Calculated properties

Crystal  Space group  Case  Functional  Remark  Result
hafnium platinum selenide (HfPtSe4)  P-3m1, #164  point defect La_Pt, 1 out of 4  r2SCAN+D3(BJ)  -  substitutional energy -2.22 eV
niobium iridium silicide (NbIrSi)  Pnma, #62  -  PBEsol  -  E_form -0.92 eV/atom
aluminum gallium phosphide (AlGaP2)  P3m1, #156  -  PBE  -  volume 20.9 Å³ per atom
ZrGeO4  I-4m2, #119  (100) slab, thickness t = 3.9 Å  PBE  -  electron affinity χ 4.60 eV
tin fluoride (SnF2)  P41212, #92  -  SCAN  -  computed band gap E_g 3.55 eV
CoIr  P4/mmm  -  r2SCAN+rVV10  doubtful: it includes the strain energy of another functional's geometry  mixing enthalpy (reference states: Ir and Co, both in space group Fm-3m) 111.7 meV per atom
zirconium vanadium sulfide (ZrVS8)  P422, #89  -  PBE  -  computed band gap E_g 0.00 eV
Ta5Nb3C2N2  Pm, #6  -  MS2  -  DOS within ~0.4 eV of E_F 0.374 states/eV per atom